Q: What does r²SCAN give for orthorhombic TaMnCoIr (space group Pmmm)?
A: The mean Bader charge (Ta) is 1.29 e, the mean Bader charge (Mn) is 0.73 e, the mean Bader charge (Co) is -0.41 e and the mean Bader charge (Ir) is -1.62 e.

Task: estimate the r²SCAN result for cubic ScZrMo4 (space group F-43m).
Answer: mean Bader charge (Sc) 1.53 e, mean Bader charge (Zr) 1.35 e and mean Bader charge (Mo) -0.72 e

Q: What does r²SCAN+U give for Ca2CuIrO6 (space group P-1)?
A: The mean Bader charge (Ca) is 1.62 e, the mean Bader charge (Cu) is 1.26 e, the mean Bader charge (Ir) is 2.25 e and the mean Bader charge (O) is -1.13 e.

Q: What does r²SCAN give for orthorhombic Sb2OSe2 (space group Cmc21)?
A: The mean Bader charge (Sb) is 1.37 e, the mean Bader charge (O) is -1.26 e and the mean Bader charge (Se) is -0.75 e.

Task: estimate the r²SCAN result for orthorhombic PtAgAu14 (space group Amm2).
Answer: mean Bader charge (Pt) -0.18 e, mean Bader charge (Ag) 0.31 e and mean Bader charge (Au) -0.01 e

Task: estimate the r²SCAN result for RbGa(HPO3)2 (space group P63mc).
Answer: mean Bader charge (Rb) 0.90 e, mean Bader charge (Ga) 2.15 e, mean Bader charge (H) -0.59 e, mean Bader charge (P) 3.68 e and mean Bader charge (O) -1.54 e

Q: What does r²SCAN give for FeRhPt6 (space group P4/mmm)?
A: The mean Bader charge (Fe) is 1.03 e, the mean Bader charge (Rh) is 0.28 e and the mean Bader charge (Pt) is -0.22 e.

Task: estimate the r²SCAN result for orthorhombic YWB4 (space group Pbam).
Answer: mean Bader charge (Y) 1.77 e, mean Bader charge (W) 0.78 e and mean Bader charge (B) -0.64 e

Q: What does r²SCAN give for Ti2Pd2InGa (space group P-6m2)?
A: The mean Bader charge (Ti) is 1.23 e, the mean Bader charge (Pd) is -1.17 e, the mean Bader charge (In) is 0.00 e and the mean Bader charge (Ga) is -0.13 e.

Task: estimate the r²SCAN+rVV10 result for triclinic C15H15FN2O3 (space group P-1).
Answer: mean Bader charge (C) 0.39 e, mean Bader charge (H) 0.07 e, mean Bader charge (O) -1.22 e, mean Bader charge (N) -1.30 e and mean Bader charge (F) -0.69 e

Q: What does r²SCAN give for monoclinic Sc3FeSn3 (space group C2/m)?
A: The mean Bader charge (Sc) is 1.46 e, the mean Bader charge (Fe) is -0.36 e and the mean Bader charge (Sn) is -1.34 e.

Q: What does r²SCAN give for monoclinic Y2Sc4C3Bi3 (space group C2/c)?
A: The mean Bader charge (Y) is 1.71 e, the mean Bader charge (Sc) is 1.63 e, the mean Bader charge (C) is -2.31 e and the mean Bader charge (Bi) is -1.00 e.

Task: estimate the r²SCAN result for Hf3CSb (space group Cmcm).
Answer: mean Bader charge (Hf) 1.35 e, mean Bader charge (C) -2.29 e and mean Bader charge (Sb) -1.74 e

Q: What does r²SCAN+U give for tetragonal Mn5Si3O12 (space group I41/a)?
A: The mean Bader charge (Mn) is 1.72 e, the mean Bader charge (Si) is 3.30 e and the mean Bader charge (O) is -1.54 e.

Task: estimate the r²SCAN result for tetragonal Zr5Si3 (space group I4/mcm).
Answer: mean Bader charge (Zr) 1.10 e and mean Bader charge (Si) -1.84 e

Q: What does r²SCAN+rVV10 give for orthorhombic K2BaCeS4 (space group Imma)?
A: The mean Bader charge (K) is 0.81 e, the mean Bader charge (Ba) is 1.44 e, the mean Bader charge (Ce) is 1.98 e and the mean Bader charge (S) is -1.26 e.

Task: estimate the r²SCAN result for MgZn2-type ZrTc2.
Answer: mean Bader charge (Zr) 1.55 e and mean Bader charge (Tc) -0.77 e

Task: estimate the r²SCAN result for solongoite Ca2[B3O4(OH)4]Cl.
Answer: mean Bader charge (Ca) 1.65 e, mean Bader charge (H) 0.61 e, mean Bader charge (B) 2.43 e, mean Bader charge (O) -1.53 e and mean Bader charge (Cl) -0.79 e

Task: estimate the r²SCAN result for orthorhombic Ba4PtO (space group Cmcm).
Answer: mean Bader charge (Ba) 0.80 e, mean Bader charge (Pt) -1.73 e and mean Bader charge (O) -1.49 e

Q: What does r²SCAN give for trigonal BaCaZn2Ge2 (space group P-3m1)?
A: The mean Bader charge (Ba) is 1.25 e, the mean Bader charge (Ca) is 1.41 e, the mean Bader charge (Zn) is -0.10 e and the mean Bader charge (Ge) is -1.23 e.

Q: What does r²SCAN give for tetragonal Ba2PdPt3Ge4 (space group P-4m2)?
A: The mean Bader charge (Ba) is 1.29 e, the mean Bader charge (Pd) is -0.46 e, the mean Bader charge (Pt) is -1.03 e and the mean Bader charge (Ge) is 0.24 e.

Task: estimate the r²SCAN+rVV10 result for BaAg2Sb2 (space group P4/nmm).
Answer: mean Bader charge (Ba) 1.32 e, mean Bader charge (Ag) -0.23 e and mean Bader charge (Sb) -0.43 e

Q: What does r²SCAN give for hexagonal Hf2MnNi3 (space group P63/mmc)?
A: The mean Bader charge (Hf) is 1.37 e, the mean Bader charge (Mn) is -0.03 e and the mean Bader charge (Ni) is -0.90 e.

Q: What does r²SCAN+U give for monoclinic AgCuO2 (space group C2)?
A: The mean Bader charge (Ag) is 0.90 e, the mean Bader charge (Cu) is 1.12 e and the mean Bader charge (O) is -1.01 e.

Q: What does r²SCAN give for tetragonal Ba3Y2O6 (space group I4/mmm)?
A: The mean Bader charge (Ba) is 1.53 e, the mean Bader charge (Y) is 2.10 e and the mean Bader charge (O) is -1.46 e.

Q: What does r²SCAN give for CaZnIn2 (space group Cmcm)?
A: The mean Bader charge (Ca) is 1.35 e, the mean Bader charge (Zn) is -0.47 e and the mean Bader charge (In) is -0.44 e.

Task: estimate the r²SCAN result for tetragonal MgMnAs (space group P4/nmm).
Answer: mean Bader charge (Mg) 1.60 e, mean Bader charge (Mn) 0.29 e and mean Bader charge (As) -1.88 e

Task: estimate the r²SCAN result for orthorhombic Cu6GaAl (space group Pmm2).
Answer: mean Bader charge (Cu) -0.31 e, mean Bader charge (Ga) 0.26 e and mean Bader charge (Al) 1.60 e

Task: estimate the r²SCAN result for rhombohedral CsIn(CO3)2 (space group R-3).
Answer: mean Bader charge (Cs) 0.91 e, mean Bader charge (In) 2.11 e, mean Bader charge (C) 2.37 e and mean Bader charge (O) -1.30 e

Task: estimate the r²SCAN+rVV10 result for C12H32Au2Cl8N2O6 (space group P-1).
Answer: mean Bader charge (N) -1.11 e, mean Bader charge (H) 0.18 e, mean Bader charge (Au) 0.85 e, mean Bader charge (C) 0.43 e, mean Bader charge (O) -1.16 e and mean Bader charge (Cl) -0.42 e

Task: estimate the r²SCAN+rVV10 result for rhombohedral Na2TlPmI6 (space group R3).
Answer: mean Bader charge (Na) 0.87 e, mean Bader charge (Tl) 0.61 e, mean Bader charge (Pm) 1.91 e and mean Bader charge (I) -0.71 e

Q: What does r²SCAN give for tetragonal strontium metatantalate (SrTa2O6) (space group P4/mmm)?
A: The mean Bader charge (Sr) is 1.64 e, the mean Bader charge (Ta) is 3.07 e and the mean Bader charge (O) is -1.30 e.